| Formula | System | Theory | Remark | TS Zn···C distance (bond cleavage) [Å] | Transition-state imaginary-mode wavenumber with immobile slab atoms, sign dropped [1/cm] | q_Bader(ads) at the TS [e] | E_ZPE(TS) − E_ZPE(IS) [eV] |
|---|---|---|---|---|---|---|---|
| Zn(C2H5)2* dissociation into Zn(C2H5)* and C2H5* on Cl-precovered Ir(111) (6.8 Cl/nm²) | surface cell area 1.03 nm² | rev-vdW-DF2 | the saddle is mainly another motion than the bond's breaking | 2.10 | 8 | 0.47 | 0.00 |